Computed values

r2SCAN on HSE06 geometries gives Ge on Si's site next to a vacancy of Si in β-Si3N4 [P63/m] (charge -1, spin 1/2, about C1 symmetry, nucleus: N with 2 Si at 1.63 Å, 3.17 Å from the atom with the most spin) (remark: in a test radical the isotropic part was over 25% off the all-electron value) an isotropic hyperfine parameter A<sub>iso</sub> of ¹⁴N of 10.5 MHz and a nitrogen-14 anisotropic hyperfine parameter (A∥ − a)/2 of 2.41 MHz.